DFT results

HSE06 on r²SCAN geometries run on low-density amorphous InGaZnO4 (5.24 g/cm³), Ga atom (bonded to 5 O; to 4 O without the defect; 3.75 Å from the defect) at interstitial H (charge -1; as a hydroxyl; nearest metals Zn at 2.6 Å, In at 2.7 Å, In at 2.7 Å, Ga at 3.0 Å and Ga at 3.3 Å) (remark: such values missed their lab check; a learned potential made the glass; metals trap two of the electrons, and in HSE06 such forms are almost never as stable as charge +1; includes a lasting rearrangement of the glass) finished: quadrupole coupling C_Q of ⁷¹Ga = 16.5 MHz
HSE06 on r²SCAN geometries run on amorphous GaZnO_x (Ga/Zn = 1/1), Ga atom (with a share of the trapped electrons; neighbours O at 1.80, 1.88 and 1.90 Å; nearest metal Zn at 2.56 Å; 1.65 Å from the defect) at an O vacancy (charge 0; the missing O was bonded to 1 Ga and 3 Zn; nearest metals Zn at 1.5 Å, Ga at 1.7 Å, Zn at 1.8 Å, Zn at 2.5 Å and Ga at 3.3 Å) (remark: such values missed their lab check; a learned potential made the glass; the sign means little, as η is near 1) finished: quadrupole coupling C_Q of ⁷¹Ga = 18.5 MHz, field-gradient asymmetry η = 0.93
r2SCAN run on amorphous oxide with a metal composition of In:Ga:Zn = 4:2:3, Ga atom (bonded to 4 O at 1.79 to 1.87 Å), melt-quench model no. 4, without defects (remark: such values missed their lab check; a learned potential made the glass) finished: quadrupole coupling C_Q of ⁷¹Ga = 16.7 MHz, field-gradient asymmetry η = 0.68
r²SCAN with semicore states run on amorphous oxide with a metal composition of In:Ga:Zn = 2:2:1, Ga atom (bonded to 5 O at 1.85 to 2.04 Å) (the higher in coupling of 2 such), melt-quench model no. 6, without defects (remark: such values missed their lab check; a learned potential made the glass; the sign means little, as η is near 1) finished: quadrupole coupling C_Q of ⁷¹Ga = -17.7 MHz
r2SCAN run on amorphous oxide with a metal composition of In:Ga:Zn = 1:4:1, Ga atom (bonded to 5 O; 2.85 Å from the defect) at interstitial H (charge -1; as H on metal; nearest metals Ga at 1.6 Å, Ga at 1.7 Å, Ga at 2.9 Å, Ga at 3.1 Å and Ga at 3.2 Å) (remark: such values missed their lab check; a learned potential made the glass; usually not the lowest form at this charge) finished: quadrupole coupling C_Q of ⁷¹Ga = 9.2 MHz, field-gradient asymmetry η = 0.76
r2SCAN run on amorphous In-Ga-Zn oxide (In:Ga:Zn = 2:3:1), Ga atom (bonded to 4 O; 3.87 Å from the defect) at interstitial H (charge -1; as H on metal; nearest metals In at 1.8 Å, Ga at 1.8 Å, Zn at 2.8 Å, Ga at 3.0 Å and In at 3.1 Å) (remark: such values missed their lab check; a learned potential made the glass; usually not the lowest form at this charge) finished: quadrupole coupling C_Q of ⁷¹Ga = 6.2 MHz, field-gradient asymmetry η = 0.35
HSE06 on r²SCAN geometries run on amorphous InGaO_x (In/Ga = 1/2), Ga atom (bonded to 5 O; 3.81 Å from the defect) at an O vacancy (charge +2; the missing O was bonded to 4 Ga; nearest metals Ga at 2.1 Å, Ga at 2.1 Å, Ga at 2.1 Å, Ga at 2.2 Å and Ga at 3.3 Å) (remark: such values missed their lab check; a learned potential made the glass) finished: quadrupole coupling C_Q of ⁷¹Ga = 11.5 MHz
r2SCAN run on amorphous Ga2O3, Ga atom (neighbours O at 1.84, 1.92 and 1.97 Å; H at 1.52 Å; nearest metal Ga at 2.89 Å; 1.52 Å from the defect) at interstitial H (charge -1; as H on metal; nearest metals Ga at 1.5 Å, Ga at 2.3 Å, Ga at 3.0 Å, Ga at 3.4 Å and Ga at 3.5 Å) (remark: such values missed their lab check; a learned potential made the glass; usually not the lowest form at this charge; includes a lasting rearrangement of the glass; the sign means little, as η is near 1) finished: quadrupole coupling C_Q of ⁷¹Ga = -29.5 MHz, field-gradient asymmetry η = 0.98
r2SCAN run on amorphous oxide with a metal composition of In:Ga:Zn = 1:3:2, Ga atom (bonded to 4 O at 1.80 to 1.86 Å) (the higher in coupling of 2 such), melt-quench model no. 4, without defects (remark: such values missed their lab check; a learned potential made the glass) finished: quadrupole coupling C_Q of ⁷¹Ga = 19.9 MHz, field-gradient asymmetry η = 0.58
r2SCAN run on amorphous InGaO_x (In/Ga = 2/1), Ga atom (bonded to 5 O at 1.86 to 2.03 Å), melt-quench model no. 2, without defects (remark: such values missed their lab check; a learned potential made the glass) finished: quadrupole coupling C_Q of ⁷¹Ga = 19.2 MHz, field-gradient asymmetry η = 0.65
HSE06 on r²SCAN geometries run on amorphous oxide with a metal composition of In:Ga:Zn = 1:1:2, Ga atom (bonded to 4 O at 1.84 to 1.89 Å), melt-quench model no. 5, without defects (remark: such values missed their lab check; a learned potential made the glass) finished: quadrupole coupling C_Q of ⁷¹Ga = -9.2 MHz
HSE06 on r²SCAN geometries run on amorphous Ga-Zn oxide (Ga:Zn = 2:1), Ga atom (bonded to 5 O; 3.89 Å from the defect) at an O vacancy holding one H (charge -1; as H on metal; the missing O was bonded to 3 Ga; nearest metals Ga at 1.9 Å, Ga at 1.9 Å, Ga at 2.3 Å, Zn at 3.2 Å and Ga at 3.3 Å) (remark: such values missed their lab check; a learned potential made the glass; metals trap two of the electrons, and in HSE06 such forms are almost never as stable as charge +1) finished: quadrupole coupling C_Q of ⁷¹Ga = -18.4 MHz
r2SCAN run on amorphous GaZnO_x (Ga/Zn = 5/1), Ga atom (with a share of the trapped electrons; neighbours O at 1.88, 1.93 and 1.94 Å; nearest metal Ga at 2.47 Å; 2.36 Å from the defect) at interstitial H (charge -1; as a hydroxyl; nearest metals Ga at 2.4 Å, Ga at 2.4 Å, Zn at 2.9 Å, Ga at 2.9 Å and Ga at 3.3 Å) (remark: such values missed their lab check; a learned potential made the glass; metals trap two of the electrons, and in HSE06 such forms are almost never as stable as charge +1) finished: quadrupole coupling C_Q of ⁷¹Ga = -25.2 MHz, field-gradient asymmetry η = 0.64
LAK on r²SCAN geometries run on amorphous Ga-Zn oxide (Ga:Zn = 1:2), Ga atom (bonded to 4 O; 3.64 Å from the defect) at interstitial H (charge -1; as a hydroxyl; nearest metals Ga at 2.3 Å, Zn at 2.3 Å, Zn at 2.4 Å, Zn at 2.6 Å and Zn at 2.7 Å) (remark: such values missed their lab check; a learned potential made the glass; metals trap two of the electrons, and in HSE06 such forms are almost never as stable as charge +1; includes a lasting rearrangement of the glass) finished: quadrupole coupling C_Q of ⁷¹Ga = -13.5 MHz
LAK on r²SCAN geometries run on amorphous oxide with a metal composition of In:Ga:Zn = 1:2:1, Ga atom (bonded to 4 O; 3.52 Å from the defect) at an O vacancy holding one H (charge +1; as H on metal; the missing O was bonded to 1 In, 1 Ga and 1 Zn; nearest metals Ga at 1.7 Å, Zn at 1.9 Å, In at 2.9 Å, Zn at 3.5 Å and Ga at 3.5 Å) (remark: such values missed their lab check; a learned potential made the glass; includes a lasting rearrangement of the glass) finished: quadrupole coupling C_Q of ⁷¹Ga = 7.9 MHz
HSE06 on r²SCAN geometries run on amorphous In-Ga oxide (In:Ga = 1:5), Ga atom (bonded to 4 O; 3.86 Å from the defect) at an O vacancy (charge +2; the missing O was bonded to 3 Ga; nearest metals Ga at 2.0 Å, Ga at 2.2 Å, Ga at 2.3 Å, Ga at 3.2 Å and Ga at 3.9 Å) (remark: such values missed their lab check; a learned potential made the glass) finished: quadrupole coupling C_Q of ⁷¹Ga = -18.9 MHz